Compound; Symmetry; Theory; Barrier height for layer gliding [meV/Å²]
FeVTe₃; No. 11; r²SCAN+rVV10; 4.64
MnPt₂Se₆; No. 12; r²SCAN+rVV10; 3.30